When La₂In₃N₅ (R-3m, rhombohedral) is calculated with r²SCAN, the mean atomic volume is 14.8 Å³/atom.